With r2SCAN meta-GGA, we obtain for AgCuPdSn (Pm) an electronic DOS in a window of about ±0.4 eV centered on the Fermi energy of 0.317 states/eV per atom.
With HSE06 hybrid DFT, we obtain for an ultrathin sheet of NiBr2 (nickelous bromide) (bilayer, 180° twist, Br above subsurface Br) a maximum spin magnetic moment on a single atom of 1.536 μB.
Calculations on HfNbCN (P3m1) with PET-OMAD-S (machine-learned potential) yield a cell volume per atom of 11.2 Å³/atom.
Calculations on an ultrathin sheet of Bi2Se2Te with PBE+D3(BJ) yield a calculated Eg of 1.18 eV.
With DFT (PBEsol), we obtain for NbMoCSi (P3m1) a ΔHf of -0.26 eV per atom.
With PET-MAD-S 1.6+D3(BJ) (machine-learned potential), we obtain for an ultrathin sheet of MoS2 (moly disulfide) a ΔHf of -0.99 eV per atom.
With vdW-DF-cx, we obtain for YAgSn (P63mc) (remark: doubtful: it includes the strain energy of another functional's geometry) a ΔHf of -0.67 eV per atom.
With DFT (PBEsol), we obtain for RbLaHfZrO6 (Cm) ((1+1) SL) a hole effective mass (harmonic mean over directions) of 1.387 mₑ.
With DFT-LDA, we obtain for TaVCN (P3m1) a calculated Eg of 0.00 eV.
With PET-OMat-S (machine-learned potential), we obtain for CoNiGeSi (Pmn21) (2 + 2 superlattice) a shear modulus (VRH average) of 64.30 GPa and a Young's modulus E in the Hill approximation of 170.0 GPa.
With DFT (PBEsol), we obtain for CdZnSSe (P3m1) an electron effective mass m* of 0.10 mₑ.
Calculations on Be2Fe2CoNiSi2 (P-4m2) (2 + 2 superlattice) with DFT (PBEsol) yield an electronic DOS in a window of about ±0.4 eV centered on the Fermi energy of 0.391 states/eV per atom.
With DFT (PBEsol), we obtain for Ti2HfSiS8 (Pmmm) ((1+1) SL) a ΔHf of -1.06 eV per atom.
Calculations on LaThAg4 (P6/mmm) ((2+2) SL) with r2SCAN meta-GGA yield a ΔHf of -0.22 eV per atom.
Calculations on HfZrCl8 (P2) ((1+1) SL) with PBE+D3(BJ) (remark: doubtful) yield an electron effective mass m* of 6.63 mₑ.
With DFT (PBEsol), we obtain for Hg2TeSe (P3m1) a ΔHf of -0.15 eV per atom.
Calculations on Ga3P2As (Cm) with PBEsol+D3(BJ) yield an electron effective mass m* of 0.16 mₑ.
Calculations on HfZrTi2Si2Ge2 (Pm) (2 + 2 superlattice) with PET-OMAD-S (machine-learned potential) yield a cell volume per atom of 16.3 Å³/atom.
Calculations on SrLaPd4Ge4 (Pmmn) ((2+2) SL) with r2SCAN meta-GGA yield an electronic DOS in a window of about ±0.4 eV centered on the Fermi energy of 0.549 states/eV per atom.
Calculations on HfZrTi2N4 (Cm) ((1+1) SL) with MACE-MPA-0 (machine-learned potential) yield a Debye temperature ΘD from the average sound velocity of 598.0 K.
Calculations on Ga4PAsSb2 (Cm) with r2SCAN meta-GGA yield a ΔHf of -0.30 eV per atom.
Calculations on an ultrathin sheet of MoTe2 (molybdenum(IV) telluride) (bilayer, one layer rotated by 180°, Te directly above Te) with HSE06 hybrid DFT yield an ionization potential of 5.21 eV.
Calculations on an ultrathin sheet of CdCl2 (cadmium dichloride) with PBE+D3(BJ) yield a ΔHf of -1.16 eV per atom.
With LDA+SOC, we obtain for CuPt-ordered In2AsSb (R3m) an electronic DOS in a window of about ±0.4 eV centered on the Fermi energy of 0.077 states/eV per atom.